First-principles data

With PBEsol on rescaled r2SCAN geometries, we obtain for the bound Cl–vacancy pair, with the vacancy on the Ti site, in Ti2AlC (P6_3/mmc) (remark: not checked against measurements; the lone vacancy reconstructs, with one Al atom moved from its own site to a site of Ti) a log10 of the vacancies per host atom needed to trap half of the Cl (100 °C) of -49.4, a log10 of the vacancies per host atom needed to trap half of the Cl (400 °C) of -27.8 and a log10 of the vacancies per host atom needed to trap half of the Cl (800 °C) of -17.8.

With r2SCAN, we obtain for the bound Cl–vacancy pair, with the vacancy on the N site, in Nb2N (P-31m) (the lowest of the inequivalent N sites) (remark: not checked against measurements; the lowest interstitial has a host atom off its site, which may take a high barrier to reach; in the undisturbed crystal it would dissolve less, bind to vacancies more strongly and perhaps move faster) a log10 of the vacancies per host atom needed to trap half of the Cl (100 °C) of -30.9, a log10 of the vacancies per host atom needed to trap half of the Cl (400 °C) of -17.1 and a log10 of the vacancies per host atom needed to trap half of the Cl (800 °C) of -10.6.